Computed values

Si4TiW (F222) by PET-OMat-S (machine-learned potential) -> compression modulus 179 GPa
Al4As5Ga (I-4) by PET-OMAD-S+D3(BJ) (machine-learned potential) -> compression modulus 72 GPa